DFT results

- Ti3CN2 in P-3m1, +0.8% biaxial strain in the (0001) plane: GGA-PBE volume 9.9 Å³/atom
- SrAs2O6 in P-31m: GGA-PBE volume 13.1 Å³/atom
- V2Se8I in I422, -1.5% uniaxial strain along [110]: RPBE volume 28.8 Å³/atom
- In4AlP5 in Imm2: GGA-PBEsol volume 24.6 Å³/atom